Simulation summary

Within WC, YLuAl2O6 in P-3m1, #164 is found to have a calculated smallest direct gap of 3.868 eV.
Within PBEsol, Cs$_2$PtSb$_2$ in Cmcm, #63 is found to have a θ$_D$ from the mean sound velocity of 104.7 K.
MgTi$_2$C in R$\bar{3}$m, #166 was studied in RPA@PBEsol (remark: doubtful: it includes the strain energy of another functional's geometry), where its formation energy from the elements equals -0.49 eV per atom.
Within r2SCAN, Sr2ScAuO6 in Fm-3m is found to have a formation energy from the elements of -2.33 eV per atom.